Calculated properties

With r2SCAN shifted to the HSE06 gap, we obtain for Cs₄Pu₃Si₄O₁₇ in C2/m a refractive index extrapolated to infinite wavelength of 2.23, an optical permittivity ε_opt of 4.95, a real refractive index (589 nm) of 1.62, a long-wavelength refractive-index anisotropy of 1.096, a Δn at 589 nm of 0.698 and a lowest photon energy with direct absorption coefficient α_dir ≥ 1 μm⁻¹ of 1.23 eV.